Calculated properties

GGA-PBEsol run on Co2Ni2Cu (No. 164), (10-10) surface plane, 4.3 Å film finished: net moment = 0.97 μB per atom
GGA-PBEsol run on Np2Se5 (No. 137), (001) surface plane, 10.3 Å film (remark: doubtful: the k-mesh, or the interpolation on it, may be too coarse) finished: net moment = 0.95 μB per atom